| Compound | Symmetry | Method | Remark | Magnetic moment [μB per atom] | lab value |
|---|---|---|---|---|---|
| AsPd3 | Pnma, #62 | DFT-HSE06 | - | 0.00 | - |
| O3TlV | Pbcm, #57 | r²SCAN+U | - | 0.00 | - |
| FeMn2Rh4Sb | P4/mmm, #123 | DFT-r2SCAN | - | 0.58 | - |
| GaMgRh2 | P63/mmc, #194 | DFT-r2SCAN | - | 0.00 | - |
| As2CaO6 | Pbcn, #60 | DFT-HSE06 | - | 0.00 | - |
| ordered Ba0.75Sr2.25BiIBr2 | P4/mmm, #123 | DFT-HSE06 | - | 0.00 | - |
| AgIn6Li2Se12Tl3 | C2/m, #12 | r²SCAN+rVV10 | - | 0.00 | - |
| N2SnSr2Zn | P4mm, #99 | DFT-r2SCAN | - | 0.00 | - |
| ordered Hg0.5Cd0.25Zn0.25Te | R3m, #160 | r²SCAN+rVV10 | - | 0.00 | - |
| BGe6In8O28P | Cm, #8 | DFT-r2SCAN | - | 0.00 | - |
| AlAs2Cs3Li2Te | Cmme, #67 | r²SCAN+rVV10 | - | 0.00 | - |
| BaCu3PaSe5 | C2/m, #12 | DFT-r2SCAN | - | 0.00 | - |
| N3NbV | Cmcm, #63 | DFT-r2SCAN | the magnetic order is undecided | 0.00 | - |
| Li7BiSe2 | P63/mmc | DFT-r2SCAN | - | 0.00 | - |
| BiLaO48Sr23Te7 | P-1, #2 | r²SCANh | - | 0.00 | - |
| SiO2 | P2/m | r²SCAN+rVV10 | - | 0.00 | - |
| CoPt | P-3m1, #164 | DFT-r2SCAN | - | 0.00 | CoPt (tetragonal, P4/mmm): saturation moment per atom = 1.18 μB |
| BCo14Th2 | P42/mnm, #136 | DFT-r2SCAN | - | 1.18 | - |
| InLiS4Zn2 | I-4, #82 | r²SCAN+rVV10 | - | 0.00 | - |
| AuMgO3Sc | R3m, #160 | HSEsol | - | 0.00 | - |
| NaIr5P3 | P4/nmm | DFT-r2SCAN | - | 0.00 | - |
| Ca3Ga2As2S2 | R-3m | DFT-r2SCAN | - | 0.00 | - |
| KTl2In3Te2Se4 | I4/mcm | r²SCAN+rVV10 | - | 0.00 | - |
| CsCu2S2 | I4/mmm, #139 | DFT-r2SCAN | - | 0.00 | - |
| Ca15HfO48Sn16 | R3, #146 | B3LYP | - | 0.00 | - |
| InScSe2 | R-3m, #166 | HSE06+D3 | - | 0.00 | - |
| Li2PdCu | Fm-3m | DFT-r2SCAN | - | 0.00 | - |
| HoInS2 | R-3m | r²SCAN+rVV10 | 4f moments left out | 0.00 | - |
| GeSSe | P21/c, #14 | r²SCAN+D4 | - | 0.00 | - |
| La2Ti2Si2O11 | P21/c | DFT-r2SCAN | - | 0.00 | - |
| AsCu2Se3 | Fdd2, #43 | DFT-r2SCAN | - | 0.00 | - |
| Ge11O48RuSi12 | C2, #5 | DFT-r2SCAN | - | 0.00 | - |